First-principles data

| Crystal | Symmetry | Functional | Result |
|---|---|---|---|
| VNiAs (vanadium nickel arsenide) | P-62m, no. 189 | r2SCAN | log moment slope with log volume 1.55; hydrostatic bulk modulus 156 GPa |
| (CH3NH3)2AgInBr6 | P-3, no. 147 | r²SCAN+rVV10 | energy of formation -0.53 eV/atom |
| Y5Cu2Au3Al15 intermetallic | I4mm, no. 107 | r2SCAN | electrons per atom (filled shells, Al 3p) 2.3; band centre from the Fermi level (filled shells, Al 3p) -3.42 eV |
| La2W2Si2C | C2/m, no. 12 | r2SCAN | elastic constant (C44) 97.8 GPa; elastic constant (C55) 56.1 GPa; elastic constant (C66) 75.9 GPa; elastic constant (C15) 10.2 GPa; elastic constant (C25) -13.5 GPa; elastic constant (C35) -24.1 GPa |